DFT results

| compound | space group | case | functional | remark | result |
|---|---|---|---|---|---|
| slab model of the antipolar orthorhombic Pbca HfO₂ (001) surface (free-standing, 5 cation layers) | - | indices defined for lattice constants 10.0, 5.2, 5.0 Å, nothing adsorbed | r2SCAN on r2SCAN+rVV10 geometries | not checked against measurements; it may have no barrier to the lower form; only metastable | γ_surf (mean of both faces) 1.93 J/m2; ΔE_tot w.r.t. the bulk P21/c phase 670.5 meV per cation; absolute electrostatic potential energy difference between the vacuum regions on either side of the slab 0.00 eV |
| a free-standing (100) film of 6 cation layers cut from α-PbO2-type (Pbcn) TiO2 | - | indexed on a 4.5 × 5.5 × 4.9 Å cell, with 1 H2O taken up on each face per 27 Å² cell | LDA on r2SCAN+rVV10 geometries | the same calculation in r2SCAN+rVV10 missed its lab check | γ_surf (mean of both faces, relative to the crystal and free H2O at 0 K) 0.47 J/m2; adsorption energy per H₂O relative to the bare film (negative if favorable) -1.738 eV |
| substrate-free Hf₀.₅Zr₀.₅O₂ film 8 cation layers thick, cut parallel to the (110) plane of the monoclinic P21/c crystal | - | layered Hf/Zr ordering, 1 adsorbed HCl per face, 38 Å² surface cell | one-shot HSE06 on r2SCAN+rVV10 orbitals and geometries | not checked against measurements | γ_surf (mean of both faces, relative to the crystal and free HCl at 0 K) 0.50 J/m2; energy with respect to the bulk monoclinic (P21/c) phase and isolated HCl at 0 K 149.1 meV per cation; parent-crystal ΔE vs. bulk monoclinic (P21/c) 0.1 meV per cation; adsorption energy per HCl relative to the bare film (negative if favorable) -2.249 eV |
| titanium mononitride (TiN) | Fm3̄m | (223) surface plane, unreconstructed stepped surface off Ti-terminated (111), next-to-lowest-energy edge termination in PBEsol with chemical potentials midway between the pure-element limits, lowest-CN atom Ti with 3 neighbours, 0.33 extra N atoms per step period beyond the bulk and terrace stoichiometry | r2SCAN+rVV10 on rescaled PBEsol geometries | not checked against measurements; run without spin, though a magnetic state lies lower | γ_surf (chemical potentials midway between the pure elements' limits) 4.05 J/m2 |
| Ni | Fm-3m | (5 -1 1) surface, unreconstructed, vicinal to (100) | RPBE on rescaled PBEsol geometries | not checked against measurements | γ_surf 2.04 J/m2 |
| freestanding (110)-oriented rutile SnO₂ (P42/mnm) film 4 cation layers thick | - | 2×1 supercell (43 Å²), on top and bottom faces alike 1 sets each of 3 O replaced by 2 N | LDA on r2SCAN+rVV10 geometries | not checked against measurements | γ_surf (mean of both faces, relative to the crystal and free NH3 and H2O at 0 K) 2.63 J/m2; energy referenced to the bulk rutile-type (P42/mnm) phase and free NH₃ and H₂O molecules at 0 K 880.6 meV per cation; reaction energy per 3 O replaced by 2 N in the bare film, consuming NH₃ and releasing H₂O (negative if favorable) 3.434 eV; absolute electrostatic potential energy difference between the vacuum regions on either side of the slab 0.00 eV |
| free-standing (110) film of zinc blende ZnO (F-43m) that is 10 cation layers thick | - | 3 HF adsorbed per side per 58 Å², (2×2) surface unit cell, indices of the 4.5 × 4.5 × 4.5 Å bulk cell | one-shot HSE06 on r2SCAN+rVV10 orbitals and geometries | not checked against measurements | γ_surf (mean of both faces, relative to the crystal and free HF at 0 K) -0.29 J/m2; energy with respect to bulk wurtzite (P63mc) and gas-phase HF at 0 K -30.2 meV per cation; energy difference between the parent bulk and wurtzite (P63mc), parent minus wurtzite 22.6 meV per cation; adsorption energy per HF relative to the bare film (negative if favorable) -1.600 eV |